Simulation summary

With r²SCAN, we obtain for the (110) face of SrPtIn4 (space group Cmcm, No. 63) (4.4-Å-thick slab) an E_vac − E_F of 3.74 eV.
With GGA-PBEsol, we obtain for Al3GaSb3As (space group R3m, No. 160) a computed largest gap near E_F of 0.285 eV and a computed ε(lowest unoccupied) − ε(highest occupied) of 0.285 eV.
With HSE, we obtain for Cl replacing F (Cl_F) in SrCrF4 (space group I4/mcm, No. 140) (1-in-16 replacement) a computed largest gap near E_F of 3.973 eV, a computed ε(lowest unoccupied) − ε(highest occupied) of 3.973 eV, a net magnetic moment of the simulation cell (spin only) of 16 Bohr magnetons and a largest local magnetic moment (spin contribution) of 3.320 Bohr magnetons.
Calculations on the (001) face of IrAsTe (space group P2_1/c, No. 14) (12.4-Å-thick slab) with r²SCAN yield a mean distance to the closest neighbouring atom of 2.478 Å, a height difference between the highest and lowest nuclei in the film of 10.55 Å and a smallest interatomic separation of 2.361 Å.